DFT results

Interstitial O next to interstitial O in β-Si3N4 [P63/m] (charge -1, spin 1/2, about C1 symmetry, nucleus: Si with 4 N at 1.72 to 1.74 Å, 2.61 Å from the atom with the most spin) was studied in PBEsol on HSE06 geometries, where its site spin magnetisation (Voronoi-cell integration) equals 0.024 electrons.